Within r2SCAN meta-GGA, tetragonal lead zirconate titanate 50/50 (Pb$_2$ZrTiO$_6$) (space group P4mm) is found to have a longitudinal sound velocity along the fastest direction of 5.68 km s⁻¹ and a minimum acoustic velocity v$_{min}$ over all propagation directions of 2.05 km s⁻¹.